First-principles data

An O atom (neighbours Ga at 1.94 Å (which has 3 O), Ga at 1.94 Å (4 O), Zn at 2.17 Å (4 O), In at 2.27 Å (4 O); 2.7 Å from the defect) at an O vacancy holding one H (charge +1; as H on metal; the missing O was bonded to 1 In and 2 Ga; nearest metals Ga at 1.8 Å, Ga at 1.8 Å, In at 2.2 Å, Zn at 3.4 Å and In at 3.4 Å) in low-density a-InGaZnO₄ model with ρ = 5.53 g·cm⁻³ was studied in r2SCAN ΔSCF (remark: not checked against measurements; a learned potential made the glass; without the cell's charged background, about 0.2 eV higher per unit of positive charge), where its O 1s XPS binding energy shift vs. the mean over O atoms in the defect-free film equals 1.38 eV.
An O atom (bonded to 1 H at 1.00 Å, 1 Zn at 1.87 Å and 1 In at 2.03 Å; bonded to the added H; 5.1 Å into the amorphous InGaZnO4 from the interface) at W on Ga's site with added H (charge +4; 5.9 Å into the amorphous InGaZnO4 from the interface) in a stack of atomistic model 2 of the all-amorphous SiO₂-on-InGaZnO₄ stack was studied in r2SCAN ΔSCF on HSE06 geometries (remark: atoms' shifts narrowly missed their lab check; one small model of the interface; includes a wider rearrangement of the stack), where its O 1s BE shift (reference: mean peak position inside the amorphous InGaZnO₄, defect absent) equals 1.75 eV.
An O atom (bonded to 3 Al at 1.74 to 2.02 Å; 4.8 Å from the defect's centre; 0.2 Å into the amorphous Al2O3 from the interface) at an O vacancy with added NH (charge 0; 1.1 Å into the amorphous In3GaZn2O8 from the interface) in a stack of amorphous Al₂O₃ film on amorphous In₃GaZn₂O₈ was studied in PBEsol ΔSCF on HSE06 geometries (remark: atoms' shifts narrowly missed their lab check; one small model of the interface), where its XPS binding-energy shift of O 1s from the same atom's defect-free value equals 0.39 eV, its initial-state contribution to the O 1s core-level shift relative to the same atom without the defect equals 0.20 eV and its final-state relaxation contribution to the O 1s BE shift vs. the same atom with no defect equals 0.19 eV.
The (Oᵢ–Hf_Si) defect complex in α-quartz silicon(IV) oxide [P3₂21, No. 154] (charge 0, atom: O with 1 O at 1.54 Å, 1 Hf at 2.05 Å and 1 Si at 2.08 Å, part of the defect) was studied in PBEsol ΔSCF on r2SCAN geometries (remark: such values missed their lab check; less sure, as charge may have moved towards the hole), where its binding-energy shift of the O 1s photoemission peak from its position in the defect-free material equals 0.44 eV.
Within r2SCAN ΔSCF on r2SCAN+rVV10 geometries, an O atom (bonded to 2 H, and to Al of the surface; donating an H bond to F) of intact adsorbed H2O on amorphous Al₂O₃ with a surface fluorine density of 7.2 nm⁻² (0.90 nm⁻² coverage) (remark: not checked against measurements; one small patch, and a learned potential made the glass; the surface is metastable, as it has a lower form; a bond of the surface opens) is found to have a ΔE_B(O 1s) relative to O bound to 2 H in H₂O(g) of 1.82 eV, an initial-state component of the O 1s binding energy shift with respect to O coordinated by 2 H atoms in gaseous H₂O of 3.21 eV and an O 1s final-state shift (screening part only) vs. O bonded to 2 H in H₂O(g) of -1.39 eV.
An O atom (bonded to 2 Hf at 2.09 to 2.21 Å and 2 W at 2.17 to 2.23 Å; 1.8 Å into the monoclinic HfO2(010) from the electrode's outer plane) in a stack of sandwich of m-phase HfO₂(010) between tungsten (110) slabs (oxygen content raised by 5.6 atoms per nm²) was studied in LAK ΔSCF on r2SCAN geometries (remark: atoms' shifts narrowly missed their lab check; one small model of the interface; the shift's zero is unsure by a few tenths of an eV), where its O 1s core-level shift with respect to the mean binding energy 3–5.5 Å from the metal in m-HfO₂(010) equals -0.17 eV.
Within LAK ΔSCF on r2SCAN geometries, an O atom (bonded to 3 Hf at 2.00 to 2.10 Å; 3.4 Å into the amorphous HfO2 from the electrode's outer plane) in a stack of amorphous HfO2 between Pt(111) electrodes (remark: atoms' shifts narrowly missed their lab check; one small model of the interface; the stack has a lower, rebuilt form; the shift's zero is unsure by a few tenths of an eV) is found to have an O 1s XPS chemical shift referenced to the average binding energy of amorphous HfO₂ sites 3 to 5.5 Å from the metal of -0.26 eV.
An O atom (neighbours Ga at 1.87 Å (which has 4 O), Ga at 2.05 Å (5 O), In at 2.10 Å (5 O)) in In-Ga-O in the amorphous phase (In:Ga at. ratio 3:1) (pristine structure from quench run 2) was studied in LAK ΔSCF on r2SCAN geometries (remark: not checked against measurements; a learned potential made the glass), where its O 1s XPS binding energy shift vs. the mean over O atoms in the defect-free film equals 0.21 eV.
Within r2SCAN ΔSCF, an O atom (neighbours Zn at 2.03 Å (which has 3 O), In at 2.11 Å (4 O), In at 2.19 Å (6 O), In at 2.25 Å (6 O); 2.56 Å from the defect) at interstitial H (charge -1; as H on metal; nearest metals Zn at 1.7 Å, In at 2.0 Å, Zn at 2.5 Å, Ga at 3.1 Å and Zn at 3.1 Å) in amorphous indium gallium zinc oxide with an atomic ratio of In:Ga:Zn = 1:1:2 (remark: not checked against measurements; a learned potential made the glass; usually not the lowest form at this charge; without the cell's charged background, about 0.2 eV higher per unit of positive charge) is found to have an O 1s XPS binding energy shift vs. the mean over O atoms in the defect-free film of -0.35 eV.
Within PBEsol ΔSCF on HSE06 geometries, an O atom (bonded to 2 Si at 1.62 to 1.64 Å with an angle of 132°; 3.9 Å from the defect's centre; 1.7 Å into the Si from the interface) at a regular Si-Si bond with added H (charge -1; 0.5 Å into the Si from the interface) in a stack of SiO2 on Si(001) (model 3) (remark: atoms' shifts narrowly missed their lab check; one small model of the interface; the passivant doesn't stay bonded at the defect; the named bond stays whole, and another breaks) is found to have a XPS binding-energy shift of O 1s from the same atom's defect-free value of -0.24 eV, an initial-state contribution to the O 1s core-level shift relative to the same atom without the defect of -0.24 eV and a final-state relaxation contribution to the O 1s BE shift vs. the same atom with no defect of 0.00 eV.
A hydroxyl's O at interstitial H (charge +1) in In-Zn-O in the amorphous phase (In:Zn at. ratio 1:5) was studied in HSE06 ΔSCF on r2SCAN geometries (remark: a learned potential made the glass; without the cell's charged background, about 0.2 eV higher per unit of positive charge; most sites include a lasting rearrangement of the glass), where its O 1s ⟨ΔE_b⟩ over 8 sites (zero at the mean O binding energy of the film without defects) equals 1.81 eV, its O 1s core-level shift (CLS) from the mean O 1s BE of the defect-free film, minimum across 8 sites equals 1.29 eV and its highest of 8 site-resolved oxygen 1s binding-energy shifts, with the oxygen mean in the defect-free film taken as zero equals 2.57 eV.
Within HSE06 ΔSCF on r2SCAN geometries, an O atom (neighbours Ga at 1.82 Å (which has 4 O), In at 2.11 Å (6 O), In at 2.21 Å (4 O); 2.77 Å from the defect) at interstitial H (charge -1; as H on metal; nearest metals In at 1.7 Å, Zn at 2.8 Å, In at 3.1 Å, Ga at 3.2 Å and Ga at 3.2 Å) in amorphous indium gallium zinc oxide with an atomic ratio of In:Ga:Zn = 3:2:1 (remark: not checked against measurements; a learned potential made the glass; usually not the lowest form at this charge; without the cell's charged background, about 0.2 eV higher per unit of positive charge) is found to have an O 1s XPS binding energy shift vs. the mean over O atoms in the defect-free film of -0.59 eV.